DFT results

Na2PdClBr3 (space group Amm2) by DFT-LDA → V/N 24.4 Å³ per atom
Sn3Si4Ge7 (space group R3m) by HSE (remark: doubtful) → calculated direct band gap 0.230 eV